Computed values

r2SCAN + one-dimensional multiphonon theory with HSE06 coupling run on alpha-quartz silicon(IV) oxide (space group P3221, No. 154), C_Si–V_O, N↑ − N↓ equivalent to 1 μB at q = +1 and 0 μB at q = 0, higher-lying local minimum at q = +1 (remark: one charge is never the lowest (negative U); one vibration describes it poorly; from an extrapolated curve; such values missed their lab check badly, and real capture can be far faster) finished: direct multiphonon hole capture cross-section at room temperature, charge state 0 = 2.4e-15 cm²
DD-r2SCAN + one-dimensional multiphonon theory with HSE06 coupling run on boron nitride (BN) (space group F-43m, No. 216), N_i defect, net spin moment: 2 μB for charge +1, 1 μB for charge 0 (remark: such values missed their lab check badly, and real capture can be far faster) finished: direct multiphonon hole capture cross-section at room temperature, charge state 0 = 2.3e-19 cm²